Relaxed structures from a DFT study of the reaction Zn-O + NH3 → Zn-NH2 + H-O of one molecule with one Zn-O bond in amorphous Zn2SiO4

They can include metastable forms, forms that only their symmetry keeps from distorting, and reference structures, such as a clean host or a free molecule. Many lattices were held, and may come from another functional. Learned potentials proposed many of the starting structures, and made any amorphous part.

A cell of the film with the gas or its products, at a minimum along the reaction's path (3 H, 1 N, 64 O, 16 Si and 32 Zn atoms), relaxed in r2SCAN+rVV10:
116
Lattice="11.0656 0.1353 -0.1049 0.1391 10.9908 -0.0523 -0.1065 -0.0518 11.2857" pbc="T T T"
Zn 10.479 3.3 -0.073
Zn 9.052 7.868 -0.065
Zn 4.882 1.487 -0.026
H 5.027 9.913 -0.048
O 0.817 1.822 0.056
O 11.001 7.552 0.121
H 6.554 10.415 0.205
O 2.47 6.569 0.283
Zn 0.811 9.298 0.417
O 10.138 10.329 0.404
O 4.59 8 0.463
O 0.471 4.753 0.634
O 7.648 6.638 0.569
O 6.428 2.394 0.816
O 8.758 3.713 0.805
O 7.942 9.226 1.098
Zn 6.463 7.983 1.34
O 3.437 1.491 1.361
Zn 2.003 2.841 1.474
Si 9.152 10.122 1.716
Zn 7.796 5.117 1.807
Zn 3.438 8.243 2.086
O 1.726 9.142 2.102
O 8.455 0.581 2.233
O 3.035 4.41 2.442
Zn 10.84 4.839 2.398
Zn 6.93 1.762 2.562
O 4.765 10.446 2.609
Si 3.847 0.886 2.819
O 6.212 5.079 2.816
O 0.665 3.011 2.861
O 0.988 6.193 2.904
O 10.006 9.432 2.918
O 9.229 5.555 3.057
O 5.573 8.172 3.055
Zn 4.771 3.939 3.183
Zn 0.339 7.956 3.306
O 4.976 1.919 3.421
Si 2.424 5.591 3.413
Zn 1.101 10.502 3.4
O 3.409 6.888 3.518
O 2.625 0.605 3.825
Si 5.557 9.618 3.813
O 10.839 1.038 4.04
Zn 6.167 6.531 4.028
Zn 8.927 0.706 4.122
O 6.968 10.275 4.119
O 7.931 7.511 4.227
O 7.538 2.201 4.333
Si 0.362 2.399 4.352
Si 8.929 6.278 4.476
O 1.081 9.064 4.801
O 10.4 3.646 4.872
O 2.196 5.022 4.916
O 10.354 6.784 5.127
Zn 8.091 9.165 5.215
O 4.69 9.44 5.216
Zn 5.75 2.134 5.313
O 4.826 3.861 5.257
Zn 3.808 7.632 5.304
Zn 8.547 3.427 5.351
O 1.517 2.321 5.476
O 8.168 5.296 5.54
Zn 0.391 5.073 5.582
Zn 2.505 0.699 5.833
O 5.299 6.435 5.79
O 8.99 10.904 5.86
Zn 2.693 3.619 6.309
Si 5.09 4.964 6.44
Si 1.424 8.9 6.353
O 6.267 0.776 6.568
O 2.34 7.565 6.565
Si 7.847 0.806 6.912
O 2.199 10.201 6.935
O 3.647 1.931 6.978
O 8.456 2.327 7.014
Zn 10.013 7.402 6.996
O 8.345 8.374 7.001
Zn 5.319 10.181 7.025
O 6.251 4.393 7.421
O 1.074 4.704 7.394
O 0.139 8.73 7.371
O 3.792 4.919 7.472
Zn 7.86 5.429 7.507
Zn 10.104 10.352 7.643
O 9.763 5.754 7.923
Zn 2.511 6.284 8.027
O 8.191 0.066 8.301
O 6.136 9.107 8.334
Si 7.524 8.344 8.441
Si 3.541 1.442 8.523
O 4.192 10.895 8.542
Si -0.012 4.821 8.598
Zn 9.348 2.23 8.709
O 7.262 6.76 8.767
Zn 2.845 9.555 8.899
O 1.99 1.522 9.021
O 10.617 0.675 9.088
Zn 5.123 4.077 9.09
O 10.519 3.65 9.252
O 3.136 7.685 9.341
O 4.395 2.359 9.572
O 0.859 5.802 9.602
O 8.576 8.853 9.615
Si 0.946 0.8 10.041
H 5.795 10.334 9.952
O 6.904 3.98 10.091
Zn 8.949 10.8 10.144
O 4.638 5.694 10.272
O 1.675 10.291 10.336
O 8.368 1.761 10.38
Zn 6.61 5.908 10.352
Si 3.711 6.952 10.697
N 5.603 10.569 10.94
Si 7.523 2.917 11.143
Si 0.817 6.103 11.231

A cell of the film with the gas or its products, at a minimum along the reaction's path (3 H, 1 N, 64 O, 16 Si and 32 Zn atoms), relaxed in r2SCAN+rVV10:
116
Lattice="11.0656 0.1353 -0.1049 0.1391 10.9908 -0.0523 -0.1065 -0.0518 11.2857" pbc="T T T"
Zn 10.541 3.323 -0.083
Zn 9.064 8.045 -0.077
Zn 4.979 1.519 0.057
O 0.882 1.853 0.146
O 10.992 7.553 0.083
O 2.459 6.594 0.284
O 4.579 7.994 0.409
O 7.697 6.66 0.486
Zn 0.795 9.277 0.557
O 10.116 10.158 0.555
O 8.818 3.752 0.748
O 0.498 4.768 0.659
H 6.532 10.547 0.655
O 6.442 2.629 0.825
O 7.884 9.152 1.203
Zn 6.419 7.913 1.276
O 3.494 1.517 1.382
Zn 2.063 2.866 1.486
Zn 7.817 5.171 1.763
Si 9.09 10.057 1.801
Zn 3.402 8.13 2.041
O 8.338 0.504 2.312
O 1.704 9.069 2.253
O 3.065 4.43 2.416
Zn 10.849 4.827 2.406
Zn 6.998 1.916 2.509
O 4.837 10.471 2.55
Si 3.931 0.906 2.827
O 6.229 5.113 2.789
O 0.787 3.07 2.918
O 0.967 6.191 2.972
O 5.505 8.108 2.97
Zn 4.804 3.954 3.144
O 9.219 5.464 3.086
O 9.796 9.353 3.134
O 5.065 1.941 3.408
Si 2.411 5.553 3.424
O 3.391 6.848 3.534
Zn 0.301 7.963 3.474
Zn 1.241 10.506 3.499
Si 5.423 9.517 3.746
O 2.744 0.604 3.874
O 10.933 1.068 3.946
Zn 6.113 6.53 4.044
Zn 9.031 0.894 4.082
O 7.886 7.45 4.168
O 7.621 2.333 4.277
Si 0.464 2.408 4.377
O 6.754 10.085 4.422
Si 8.893 6.243 4.468
Zn 8.486 9.204 4.803
O 10.493 3.645 4.892
O 2.215 4.958 4.923
O 0.94 9.164 4.967
O 10.322 6.811 5.1
O 4.428 9.375 5.069
Zn 5.87 2.201 5.292
O 4.808 3.84 5.253
Zn 3.65 7.568 5.341
Zn 8.656 3.451 5.417
O 1.574 2.224 5.542
Zn 0.414 5.13 5.574
O 8.188 5.296 5.59
O 8.993 10.926 5.689
O 5.216 6.434 5.793
Zn 2.583 0.588 5.91
Zn 2.713 3.536 6.334
Zn 5.889 10.031 6.31
Si 5.05 4.952 6.434
Si 1.314 8.915 6.509
O 6.398 0.894 6.584
O 2.167 7.509 6.573
Si 8.018 0.812 6.823
O 8.262 8.37 6.838
O 8.646 2.313 7.002
Zn 9.941 7.441 6.96
O 3.704 1.772 7.069
O 2.222 10.133 7.095
O 6.23 4.395 7.399
O 0.995 4.709 7.39
O 3.747 4.862 7.465
Zn 7.826 5.44 7.555
O 0.076 8.713 7.581
O 9.699 5.826 8.009
Zn 2.438 6.224 8.021
O 6.159 9.358 8.083
O 8.282 0.1 8.252
Si 7.461 8.391 8.259
Si 10.991 4.969 8.504
Si 3.659 1.378 8.63
O 7.011 6.875 8.629
Zn 10.041 10.014 8.577
H 5.121 10.297 8.617
Zn 9.443 2.079 8.768
O 4.254 10.789 8.85
Zn 2.738 9.496 8.976
Zn 5.161 4.08 9.092
O 10.744 0.668 9.207
O 2.148 1.432 9.202
O 10.49 3.647 9.255
O 3.14 7.632 9.297
O 8.519 8.881 9.467
O 4.567 2.322 9.584
O 0.861 5.775 9.604
Zn 7.545 10.986 9.909
O 6.973 4.114 10.022
Si 1.025 0.768 10.185
O 8.222 1.789 10.316
O 4.622 5.66 10.271
Zn 6.592 6.012 10.294
O 1.715 10.245 10.5
Si 3.7 6.927 10.669
H 5.4 10.01 10.793
N 6.013 10.786 11.05
Si 7.539 3.036 11.087
Si 0.807 6.109 11.224

A cell of the film with the gas or its products, at a minimum along the reaction's path (3 H, 1 N, 64 O, 16 Si and 32 Zn atoms), relaxed in r2SCAN+rVV10:
116
Lattice="11.0656 0.1353 -0.1049 0.1391 10.9908 -0.0523 -0.1065 -0.0518 11.2857" pbc="T T T"
Zn 9.162 7.861 -0.098
Zn 4.917 1.503 0.015
O 0.879 1.858 0.087
O 11.07 7.558 0.077
H 5.456 10.053 0.227
O 2.518 6.546 0.272
O 10.203 10.286 0.308
O 7.733 6.645 0.544
O 4.648 7.965 0.471
Zn 0.871 9.337 0.491
O 0.481 4.756 0.605
O 8.798 3.642 0.698
O 6.382 2.542 0.894
O 7.997 9.266 0.939
Zn 6.53 7.989 1.319
O 3.444 1.495 1.386
Zn 2.047 2.867 1.492
Si 9.245 10.144 1.615
Zn 7.847 5.08 1.761
Zn 3.504 8.283 2.089
O 8.496 0.567 2.188
O 1.759 9.133 2.186
O 3.092 4.438 2.423
Zn 10.902 4.84 2.383
Zn 6.929 1.671 2.537
O 4.701 10.41 2.617
Si 3.836 0.879 2.842
O 6.26 5.091 2.776
O 0.738 3.031 2.903
O 1.028 6.203 2.904
O 9.994 9.402 2.86
O 9.261 5.509 3.025
O 5.614 8.179 3.019
Zn 4.839 3.917 3.134
O 4.998 1.882 3.427
Si 2.475 5.608 3.403
Zn 0.345 7.96 3.359
O 3.438 6.918 3.539
Zn 1.105 10.497 3.469
Si 5.556 9.612 3.799
O 2.621 0.63 3.87
O 10.821 1.056 4.02
Zn 6.157 6.535 4
Zn 8.914 0.655 4.12
O 7.952 7.497 4.147
O 6.958 10.295 4.068
O 7.55 2.184 4.288
Si 0.371 2.399 4.37
Si 8.938 6.261 4.427
O 10.421 3.67 4.869
O 2.24 5.012 4.898
O 0.923 9.11 4.913
O 10.364 6.787 5.074
Zn 8.135 9.152 5.135
O 4.847 3.855 5.217
O 4.71 9.428 5.213
Zn 5.798 2.129 5.311
Zn 8.554 3.424 5.255
Zn 3.766 7.652 5.353
Zn 0.43 5.1 5.534
O 8.188 5.289 5.507
O 1.463 2.295 5.565
O 5.294 6.442 5.763
O 8.948 10.815 5.838
Zn 2.495 0.684 5.883
Zn 2.721 3.609 6.279
Si 5.113 4.959 6.398
Si 1.307 8.948 6.465
O 6.344 0.822 6.61
O 2.259 7.603 6.584
Si 7.944 0.758 6.917
O 8.64 2.269 6.917
Zn 10.025 7.426 6.922
O 8.276 8.229 6.903
O 3.671 1.941 6.969
O 2.159 10.216 7.004
Zn 5.386 10.214 6.989
O 1.098 4.731 7.349
O 6.281 4.358 7.357
O 3.824 4.924 7.448
Zn 7.91 5.354 7.489
O 0.073 8.747 7.55
O 9.788 5.785 7.921
Zn 2.548 6.303 8.006
Zn 10.062 2.127 8.124
Si 7.477 8.214 8.326
O 6.133 9.041 8.264
O 8.195 0.192 8.417
Si 3.621 1.452 8.519
O 4.228 10.886 8.473
Si 0.028 4.857 8.558
Zn 9.971 10.034 8.569
O 7.24 6.67 8.752
Zn 2.885 9.551 8.904
Zn 5.147 4.087 9.039
O 10.8 0.685 9.08
O 2.104 1.559 9.102
O 10.59 3.631 9.159
O 3.191 7.678 9.339
H 8.086 1.271 9.502
O 4.519 2.344 9.544
O 8.566 8.813 9.491
O 0.911 5.793 9.581
H 5.247 10.426 9.95
O 6.937 3.951 10.031
Si 1.066 0.804 10.111
O 4.676 5.672 10.264
Zn 6.634 5.871 10.383
O 1.794 10.301 10.406
O 8.089 1.529 10.477
Zn 7.574 10.373 10.452
Si 3.762 6.941 10.696
N 5.692 10.685 10.838
Si 7.465 2.904 11.134
Zn 10.416 3.251 11.122
Si 0.869 6.098 11.21

A cell of the film after the reaction (3 H, 1 N, 64 O, 16 Si and 32 Zn atoms), relaxed in r2SCAN+rVV10:
116
Lattice="11.0656 0.1353 -0.1049 0.1391 10.9908 -0.0523 -0.1065 -0.0518 11.2857" pbc="T T T"
Zn 4.912 1.593 0.044
O 11.05 7.608 0.05
O 0.894 1.893 0.054
O 2.512 6.606 0.218
O 10.183 10.398 0.304
O 4.646 8.016 0.407
O 7.699 6.641 0.489
Zn 0.829 9.365 0.484
H 6.63 10.669 0.511
O 0.524 4.819 0.611
O 8.858 3.772 0.77
O 6.481 2.54 0.857
O 8.034 9.181 1.016
Zn 6.517 8.006 1.275
O 3.441 1.519 1.378
Zn 2.042 2.892 1.481
Si 9.212 10.153 1.595
Zn 7.816 5.169 1.787
Zn 3.482 8.288 2.047
O 8.438 0.586 2.138
O 1.74 9.142 2.168
O 3.065 4.448 2.413
Zn 10.882 4.866 2.367
Zn 6.921 1.732 2.57
O 4.67 10.399 2.589
Si 3.828 0.875 2.827
O 6.222 5.073 2.778
O 0.719 3.056 2.874
O 1.002 6.231 2.913
O 10.018 9.496 2.87
O 9.257 5.524 3.023
O 5.585 8.156 2.973
Zn 4.793 3.92 3.157
O 4.998 1.877 3.407
Si 2.444 5.618 3.393
Zn 0.331 7.994 3.378
Zn 1.085 10.517 3.442
O 3.423 6.918 3.498
Si 5.53 9.584 3.751
O 2.617 0.625 3.854
O 10.819 1.087 3.993
Zn 6.129 6.53 3.989
O 6.918 10.281 4.035
Zn 8.931 0.66 4.066
O 7.926 7.474 4.095
O 7.552 2.18 4.325
Si 0.373 2.426 4.347
Si 8.923 6.258 4.427
O 10.426 3.686 4.862
O 2.231 5.036 4.897
O 0.956 9.154 4.922
Zn 8.157 9.144 5.033
O 10.343 6.806 5.072
O 4.808 3.83 5.217
O 4.673 9.369 5.162
Zn 5.782 2.122 5.32
Zn 8.59 3.385 5.33
Zn 3.713 7.593 5.32
O 1.5 2.309 5.503
Zn 0.418 5.124 5.54
O 8.167 5.262 5.477
O 5.263 6.418 5.753
O 8.931 10.804 5.772
Zn 2.469 0.687 5.873
Zn 2.684 3.607 6.305
Si 5.085 4.936 6.394
Si 1.331 8.957 6.474
O 6.296 0.747 6.572
O 2.226 7.57 6.563
O 8.238 8.138 6.766
Si 7.911 0.714 6.852
Zn 10.047 7.469 6.934
Zn 5.288 10.142 6.859
O 3.679 1.903 6.974
O 8.547 2.23 6.972
O 2.275 10.175 7.011
O 6.257 4.316 7.339
O 1.072 4.697 7.353
Zn 7.897 5.323 7.437
O 3.803 4.908 7.452
O 0.09 8.792 7.546
O 9.763 5.785 7.871
Zn 2.508 6.287 8
Si 7.546 8.138 8.233
O 6.254 9.109 8.215
O 8.107 0.092 8.352
Si 11.043 4.968 8.44
Si 3.654 1.428 8.525
O 4.376 10.884 8.543
Zn 9.5 2.074 8.626
O 7.09 6.64 8.627
Zn 9.959 10.005 8.707
Zn 2.925 9.581 8.936
Zn 5.168 4.093 9.036
O 10.746 0.677 9.124
O 2.13 1.489 9.082
O 10.492 3.654 9.188
O 3.237 7.683 9.279
O 8.714 8.594 9.321
Zn 6.686 10.653 9.365
O 4.53 2.353 9.548
O 0.87 5.804 9.552
O 7.018 3.937 10.004
Si 1.044 0.806 10.091
O 4.678 5.661 10.267
Zn 6.653 5.869 10.322
O 8.42 1.747 10.44
O 1.786 10.304 10.403
Si 3.775 6.955 10.655
H 8.859 1.033 10.964
Zn 10.478 3.35 11.141
Zn 9 7.874 11.14
H 5.176 10.012 11.119
N 5.837 10.793 11.057
Si 7.582 2.995 11.18
Si 0.856 6.156 11.174

A cell of the film with the gas or its products, at a minimum along the reaction's path (3 H, 1 N, 64 O, 16 Si and 32 Zn atoms), relaxed in r2SCAN+rVV10:
116
Lattice="11.0656 0.1353 -0.1049 0.1391 10.9908 -0.0523 -0.1065 -0.0518 11.2857" pbc="T T T"
Zn 8.971 7.887 -0.117
Si 0.729 6.061 0.064
O 10.043 10.273 0.347
O 2.324 6.248 0.399
O 7.564 6.619 0.439
O 10.914 7.515 0.45
O 4.432 7.855 0.442
O 6.374 2.066 0.508
Zn 0.741 9.353 0.504
O 0.19 4.664 0.678
O 8.572 3.588 0.769
O 7.887 9.143 1.119
O 3.376 1.381 1.197
Zn 6.334 7.986 1.167
Zn 1.923 2.728 1.416
Zn 7.754 5.109 1.679
Si 9.088 10.066 1.679
Zn 3.406 8.279 2.071
O 8.46 0.536 2.19
O 1.624 9.06 2.214
Zn 6.945 1.723 2.336
O 2.992 4.263 2.35
Zn 10.709 4.629 2.479
O 4.566 10.28 2.524
O 6.141 4.947 2.63
Si 3.794 0.804 2.659
Zn 0.116 7.736 2.717
O 0.709 2.928 2.909
O 0.881 6.009 2.913
O 5.515 8.089 2.939
O 10.013 9.393 2.869
O 9.162 5.601 2.966
Zn 4.73 3.798 3.079
O 5.041 1.758 3.161
Si 2.371 5.452 3.299
O 3.316 6.775 3.33
Zn 1.007 10.408 3.518
O 2.561 0.716 3.672
Si 5.457 9.518 3.72
Zn 6.122 6.427 3.803
Zn 8.939 0.785 4.044
O 6.823 10.269 4.011
O 10.827 1.057 4.102
O 7.616 2.284 4.094
O 7.818 7.51 4.159
Si 0.419 2.384 4.425
Si 8.867 6.319 4.396
O 2.199 4.901 4.825
O 10.518 3.728 4.897
Zn 5.889 1.926 5.014
O 10.275 6.883 5.033
O 4.833 3.535 5.117
Zn 3.67 7.48 5.104
Zn 7.995 9.182 5.114
O 4.611 9.281 5.119
Zn 8.61 3.452 5.235
O 8.133 5.294 5.431
O 5.129 6.135 5.443
O 1.512 9.912 5.366
Zn 0.456 5.332 5.537
O 1.525 2.194 5.622
Zn 2.509 0.505 5.697
O 8.986 10.841 5.71
Si 5.032 4.707 6.218
O 2.074 7.405 6.224
O 6.337 0.746 6.415
Zn 2.41 3.625 6.38
Si 1.669 8.935 6.645
Si 7.893 0.764 6.783
O 8.52 2.28 6.83
Zn 10.044 7.519 6.911
O 8.317 8.393 6.921
Zn 5.165 10.308 6.899
H 5.21 7.188 6.991
O 3.798 0.975 7.083
O 6.223 4.431 7.287
O 3.741 4.615 7.275
O 1.07 4.944 7.45
Zn 7.767 5.575 7.362
O 0.225 8.781 7.43
Zn 10.153 10.379 7.54
O 2.816 9.584 7.568
N 4.509 7.312 7.718
H 4.167 8.271 7.655
O 9.671 5.83 7.772
Zn 2.715 6.334 7.851
O 8.398 11.053 8.125
O 6.172 9.355 8.184
Si 7.483 8.471 8.355
Zn 9.414 2.24 8.516
Si 10.936 5.099 8.47
H 5.036 7.276 8.583
Si 3.521 1.182 8.674
O 7.11 6.881 8.672
O 1.92 1.378 8.912
Zn 5.063 4.07 8.93
O 10.588 0.653 9.052
O 10.469 3.702 9.116
O 4.26 2.441 9.388
Zn 3.027 9.432 9.503
O 2.761 7.518 9.577
O 8.538 8.877 9.563
O 4.216 10.979 9.614
O 0.45 5.935 9.738
Si 0.891 0.778 10.026
O 6.813 3.953 9.99
Zn 8.93 10.828 10.052
O 8.437 1.814 10.207
O 4.533 5.609 10.215
Zn 6.529 5.879 10.231
O 1.568 10.316 10.493
Si 3.506 6.73 10.791
Si 7.432 2.835 10.976
Zn 4.612 1.351 11.052
Zn 10.207 3.217 11.071
O 0.64 1.826 11.258

A cell of the film with the gas or its products, at a minimum along the reaction's path (3 H, 1 N, 64 O, 16 Si and 32 Zn atoms), relaxed in r2SCAN+rVV10:
116
Lattice="11.0656 0.1353 -0.1049 0.1391 10.9908 -0.0523 -0.1065 -0.0518 11.2857" pbc="T T T"
Zn 9.148 7.772 -0.038
Zn 4.648 2.033 0.068
O 0.729 1.817 0.155
O 2.452 6.477 0.183
O 11.046 7.514 0.222
O 4.479 8.034 0.261
O 10.093 10.365 0.253
Zn 0.731 9.307 0.495
O 0.418 4.71 0.647
O 7.632 6.721 0.567
O 8.692 3.619 0.739
O 7.841 9.446 0.651
O 6.38 2.283 0.79
Zn 6.341 8.248 0.928
O 3.345 1.499 1.311
Zn 1.855 2.795 1.497
Si 9.104 10.093 1.533
Zn 7.732 5.101 1.72
Zn 3.374 8.142 1.954
O 1.668 9.055 2.154
O 8.401 0.464 2.256
O 4.677 10.391 2.305
O 2.98 4.213 2.388
Zn 10.744 4.786 2.417
Zn 6.898 1.653 2.56
O 9.775 9.119 2.628
Si 3.83 0.817 2.719
O 6.13 4.911 2.679
O 5.585 8.117 2.721
O 0.594 2.993 2.924
O 0.934 6.107 2.913
O 9.118 5.5 3.024
Zn 4.733 3.782 3.213
O 5.001 1.779 3.339
Si 2.371 5.427 3.308
O 3.445 6.647 3.251
Zn 0.232 7.904 3.282
Zn 1.218 10.437 3.477
Si 5.258 9.472 3.574
Zn 5.994 6.484 3.73
O 2.658 0.596 3.794
O 10.85 0.961 4.003
Zn 8.955 0.641 4.098
O 7.747 7.413 4.242
O 7.53 2.098 4.337
O 6.494 10.202 4.258
Si 0.331 2.329 4.397
Si 8.792 6.208 4.45
O 4.044 9.147 4.588
O 0.857 9.063 4.849
O 10.391 3.583 4.936
O 2.184 4.933 4.857
O 10.227 6.748 5.071
Zn 3.535 7.33 5.076
Zn 7.811 9.107 5.139
O 4.8 3.577 5.246
Zn 5.804 1.818 5.323
Zn 8.527 3.319 5.412
O 1.503 2.18 5.507
Zn 0.355 5.087 5.536
O 8.097 5.184 5.51
O 5.155 6.232 5.533
O 8.855 10.668 5.669
Zn 2.545 0.559 5.853
H 4.552 8.992 6.221
Zn 2.635 3.486 6.306
Si 5.036 4.809 6.297
O 2.164 7.415 6.416
Si 1.333 8.831 6.367
O 6.39 0.672 6.81
H 5.769 8.011 6.755
Si 8.032 0.58 6.893
Zn 9.854 7.49 6.885
O 8.646 2.097 6.951
O 8.045 8.286 7.009
O 2.253 10.042 6.975
O 3.61 1.744 7.072
N 5.064 8.683 7.068
O 6.216 4.388 7.336
O 0.981 4.679 7.381
O 3.735 4.819 7.35
Zn 7.774 5.488 7.455
O 0.122 8.631 7.454
H 4.446 8.162 7.697
O 9.665 5.78 7.832
Zn 2.377 6.17 7.893
Zn 5.753 10.333 7.953
O 8.572 10.866 8.239
Si 10.908 4.951 8.45
Si 7.723 8.251 8.623
Zn 10.274 9.926 8.573
Si 3.542 1.41 8.651
Zn 9.384 2.009 8.732
O 7.086 6.761 8.799
Zn 5.121 4.143 8.969
Zn 2.77 9.544 8.962
O 4.191 10.898 8.958
O 10.759 0.685 9.108
O 10.351 3.645 9.207
O 3.069 7.598 9.178
O 2.056 1.592 9.259
O 6.746 9.356 9.323
O 9.17 8.403 9.4
O 4.462 2.434 9.537
O 0.703 5.768 9.594
O 6.822 3.968 10.108
Si 0.965 0.795 10.171
O 4.601 5.661 10.187
O 8.133 1.62 10.275
Zn 8.075 10.63 10.254
Zn 6.563 5.875 10.423
O 1.673 10.268 10.438
Si 3.647 6.91 10.564
Si 7.444 2.84 11.084
Zn 10.317 3.27 11.149
Si 0.777 6.044 11.216

A cell of the film with the gas or its products, at a minimum along the reaction's path (3 H, 1 N, 64 O, 16 Si and 32 Zn atoms), relaxed in r2SCAN+rVV10:
116
Lattice="11.0656 0.1353 -0.1049 0.1391 10.9908 -0.0523 -0.1065 -0.0518 11.2857" pbc="T T T"
Zn 8.895 7.802 -0.119
O 0.851 2.1 0.061
Si 0.676 6.188 0.168
O 9.97 10.288 0.237
O 7.42 6.56 0.319
O 6.338 2.191 0.545
O 2.254 6.374 0.524
Zn 0.717 9.405 0.488
O 8.631 3.536 0.648
O 10.823 7.6 0.562
O 4.443 7.822 0.619
O 0.198 4.778 0.788
O 7.892 9.101 1.124
O 3.382 1.45 1.205
Zn 6.327 7.962 1.208
Zn 2.028 2.895 1.508
Zn 7.84 5.111 1.571
Si 9.086 10.073 1.621
O 8.437 0.537 2.134
Zn 3.389 8.284 2.23
O 1.624 9.11 2.206
Zn 7.008 1.805 2.32
O 3.103 4.397 2.48
O 4.537 10.267 2.498
Si 3.808 0.81 2.64
Zn 10.864 4.718 2.602
O 6.258 4.923 2.59
Zn 0.152 7.798 2.813
O 10.04 9.473 2.819
O 9.239 5.623 2.866
O 0.844 3.026 3.022
Zn 4.853 3.774 3.041
O 1.012 6.11 3.009
O 5.604 8.135 3.03
O 5.094 1.721 3.115
Si 2.481 5.568 3.467
Zn 1.01 10.479 3.468
O 3.436 6.878 3.613
O 2.6 0.748 3.681
Zn 6.218 6.427 3.745
Si 5.424 9.576 3.743
Zn 8.978 0.762 3.993
O 10.845 1.124 4.05
O 7.671 2.283 4.096
O 7.938 7.528 4.059
O 6.75 10.396 4.061
Si 8.966 6.319 4.314
Si 0.471 2.407 4.486
Zn 5.999 1.654 4.94
O 10.549 3.715 4.987
O 2.256 4.956 4.97
O 10.367 6.85 4.986
Zn 7.97 9.161 5.043
O 4.885 3.369 5.054
O 4.56 9.415 5.134
Zn 8.611 3.409 5.337
O 8.249 5.292 5.339
O 1.409 9.992 5.338
O 5.469 5.967 5.451
Zn 3.966 7.434 5.464
O 8.967 10.738 5.582
Zn 2.542 0.458 5.704
O 1.592 2.191 5.662
Zn 0.466 5.199 5.73
Zn 2.931 3.438 6.003
O 1.821 7.535 6.021
Si 5.339 4.528 6.121
O 6.45 0.763 6.574
Si 1.547 9.053 6.626
H 1.903 6.857 6.716
Si 8.052 0.627 6.776
O 8.749 2.112 6.83
Zn 9.959 7.627 6.77
O 8.13 8.227 6.859
Zn 5.198 10.299 6.889
O 6.661 4.071 6.981
O 3.835 1.002 7.088
Zn 7.849 5.68 7.226
O 4.138 4.325 7.255
N 4.083 7.195 7.401
O 0.144 8.811 7.449
O 9.796 5.884 7.649
O 2.653 9.701 7.572
O 1.265 5.105 7.655
H 5.063 7.064 7.653
H 3.821 8.058 7.864
Zn 10.43 10.441 8.021
O 8.564 10.843 8.084
O 6.026 9.24 8.19
Zn 3.179 5.721 8.315
Si 7.324 8.329 8.311
Zn 5.734 3.366 8.491
Si 11.001 5.24 8.526
Zn 9.409 2.346 8.59
O 6.917 6.729 8.557
Si 3.569 1.232 8.678
O 2.005 1.516 9.008
O 10.455 3.841 9.149
O 10.64 0.908 9.202
O 4.389 2.466 9.363
Zn 3.016 9.588 9.513
O 8.338 8.737 9.557
O 4.122 0.045 9.674
O 2.616 7.814 9.82
O 6.84 3.992 9.948
O 0.324 6.082 9.857
O 8.13 1.699 10.019
Si 0.965 0.971 10.144
O 4.214 5.734 10.117
Zn 8.618 10.722 10.06
Zn 6.193 5.853 10.159
O 1.574 10.489 10.585
Si 7.41 2.827 10.925
Si 3.389 6.914 10.892
Zn 4.611 1.412 11.076
Zn 10.298 3.394 11.094

A cell of the film after the reaction (3 H, 1 N, 64 O, 16 Si and 32 Zn atoms), relaxed in r2SCAN+rVV10:
116
Lattice="11.0656 0.1353 -0.1049 0.1391 10.9908 -0.0523 -0.1065 -0.0518 11.2857" pbc="T T T"
Zn 9.002 7.88 -0.105
O 0.775 1.883 -0.002
Si 0.787 6.079 0.164
O 10.058 10.224 0.298
O 7.603 6.6 0.439
O 6.379 2.098 0.52
O 2.38 6.286 0.455
O 4.5 7.807 0.525
Zn 0.797 9.374 0.496
O 10.93 7.502 0.551
O 8.623 3.563 0.75
O 0.334 4.638 0.763
O 3.395 1.441 1.186
Zn 6.383 7.974 1.194
O 7.933 9.124 1.163
Zn 1.982 2.818 1.431
Zn 7.876 5.109 1.676
Si 9.134 10.072 1.664
O 8.518 0.552 2.152
Zn 3.466 8.211 2.166
O 1.701 9.069 2.194
Zn 7.004 1.729 2.313
O 4.67 10.314 2.444
O 3.085 4.361 2.476
Si 3.838 0.811 2.619
Zn 10.866 4.689 2.569
O 6.269 4.935 2.642
Zn 0.167 7.778 2.688
O 10.087 9.44 2.857
O 0.819 2.968 2.962
O 9.279 5.594 2.994
O 1.005 6.099 2.974
O 5.608 8.114 3
O 5.078 1.772 3.13
Zn 4.837 3.822 3.078
Si 2.468 5.536 3.448
Zn 1.033 10.419 3.466
O 2.622 0.675 3.649
O 3.412 6.857 3.59
Si 5.517 9.586 3.692
Zn 6.277 6.443 3.792
Zn 8.95 0.74 4.044
O 10.832 1.057 4
O 6.909 10.299 3.994
O 7.634 2.251 4.1
O 7.988 7.508 4.174
Si 0.454 2.339 4.421
Si 9.005 6.292 4.441
O 10.507 3.619 4.937
O 2.193 4.932 4.939
Zn 5.91 1.796 4.962
O 10.42 6.776 5.145
Zn 8.011 9.175 5.143
O 4.614 9.473 5.062
O 4.803 3.41 5.152
Zn 8.58 3.404 5.281
O 5.417 5.949 5.417
H 1.166 7.269 5.355
Zn 4.011 7.492 5.389
O 1.349 10.052 5.39
O 8.258 5.271 5.464
O 1.57 2.162 5.602
Zn 2.57 0.455 5.665
O 9.015 10.836 5.736
Zn 0.429 5.014 5.763
Zn 2.862 3.422 6.035
O 1.863 7.543 5.984
Si 5.2 4.594 6.234
O 6.352 0.716 6.435
Si 1.548 9.051 6.628
Si 7.903 0.736 6.819
O 8.558 2.236 6.876
O 8.238 8.352 6.929
Zn 5.157 10.278 6.89
Zn 9.978 7.516 6.973
O 3.801 0.99 7.078
O 6.385 4.21 7.266
O 3.882 4.518 7.263
N 4.22 7.297 7.309
Zn 7.782 5.533 7.375
O 0.152 8.798 7.452
O 2.729 9.599 7.53
O 1.113 5.062 7.61
H 5.133 6.916 7.552
Zn 10.174 10.461 7.551
H 4.186 8.163 7.825
O 9.666 5.838 7.862
Zn 2.75 6.183 7.894
O 8.368 10.973 8.141
O 6.056 9.281 8.201
Si 7.379 8.409 8.354
Zn 9.415 2.303 8.573
Si 10.946 5.16 8.587
O 6.987 6.814 8.609
Si 3.519 1.201 8.671
O 1.924 1.411 8.916
Zn 5.126 4.041 8.929
O 10.582 0.707 9.057
O 10.488 3.743 9.201
O 4.282 2.438 9.395
Zn 3.043 9.436 9.463
O 2.803 7.557 9.632
O 8.422 8.804 9.58
O 4.207 10.985 9.597
O 0.41 6.001 9.86
Si 0.897 0.806 10.026
O 6.835 3.983 10.012
Zn 8.886 10.785 10.041
O 8.373 1.774 10.176
O 4.519 5.591 10.214
Zn 6.487 5.915 10.251
O 1.569 10.331 10.455
Si 3.555 6.752 10.815
Zn 4.635 1.357 11.037
Si 7.445 2.838 10.968
Zn 10.265 3.235 11.149
